Calculated properties

formula  symmetry  method  bulk modulus [GPa]
Ni₃ZnAl₂  P4/mmm  MACE-MPA-0 (machine-learned potential)  156
Y6AlGaC2  Fm-3m  HSE12+SOC  86
Ag₂GeTe₂Se  Cmc2₁  MACE-MPA-0 (machine-learned potential)  35
LaAgSn  F4̄3m  DFT (r2SCAN)  66
TaTi₂N₃  R32  PET-OMat-S (machine-learned potential)  278
Zr₂TiCu  P4/mmm  PET-OMat-S (machine-learned potential)  102
Li2YSbTe2Se2  P2/m  PET-OMAD-S (machine-learned potential)  35
ordered FrBr₀.₇₅I₀.₂₅  Cmmm  LC-ωPBE  10